Formula & Symmetry & Case & Method & Remark & Work function [eV] \\
\hline
NiCu2 intermetallic & P-3m1, no. 164 & (0001) facet, 18.4 Å thick & GGA-PBEsol & - & 5.04 \\
CSiTi3 & - & (001) film, ≈12-Å-thick layer with the outermost Ti substituted by Ta, indices in the ordered crystal's lattice basis & BEEF-vdW & - & 4.41 \\
ZrAg4 & Immm & (001) surface, 14.5 Å film & HISS & - & 3.36 \\
NbCoP (niobium cobalt phosphide) & P-62m, no. 189 & (10-10) facet, 15.6 Å thick & HSE & - & 3.71 \\
NiP3Si2(100) & Imm2, no. 44 & 3.5 Å thick & r²SCAN & - & 5.36 \\
Sc2BiO2 & I4/mmm & (101) surface, 10.5 Å film & HSE & doubtful & 2.58 \\
HfCoAl2 intermetallic & Cmcm, no. 63 & (001) facet, 9.9 Å thick & r²SCAN & - & 3.96 \\
AsSc5Se5(100) & C2/m, no. 12 & 11.4 Å thick & r²SCAN & - & 3.68 \\
HfZrSn intermetallic & P-62m, no. 189 & (10-10) facet, 20.0 Å thick & GGA-PBEsol & - & 3.92 \\
CaAu3Zn3 intermetallic & P63/m, no. 176 & (0001) facet, 10.5 Å thick & HSEsol & - & 3.27 \\
Ag2CuAl4 intermetallic & Imm2, no. 44 & (010) facet, 9.6 Å thick & r2SCAN+D3(BJ) & - & 4.39 \\
Sc3Pd2Al3Si (scandium palladium aluminum silicide) & P-62m, no. 189 & (10-10) facet, 12.2 Å thick & r²SCAN & - & 3.52 \\
eta-Mn3N2(110) & - & 5.9 Å thick & HSE & not the ground state & 3.51 \\
PS2Sc4Si(100) & I-4m2, no. 119 & 10.5 Å thick & HSE & - & 3.53 \\
Ag2S6SeV3(10-10) & P-62m, no. 189 & 4.7 Å thick & r²SCAN & - & 5.19 \\
Zr5Ru intermetallic & C2/m, no. 12 & (100) facet, 10.2 Å thick & optB88-vdW & - & 2.95 \\